{"compound": "monoclinic Au1 Hf4 Pt3", "space_group": "Pm, no. 6", "system": "Hg atom occupying an Au lattice site (Hg(Au)), substitution level 1/4", "method": "AM05", "density of states within about 0.4 eV of the Fermi level [states/eV per atom]": 0.657}
{"compound": "trigonal Pt2 S2 Se1 Te1", "space_group": "P3m1, no. 156", "system": "Cl atom occupying a Te lattice site (Cl(Te)) (site 2 of 2), substitution level 1/6", "method": "rVV10", "density of states within about 0.4 eV of the Fermi level [states/eV per atom]": 0.310}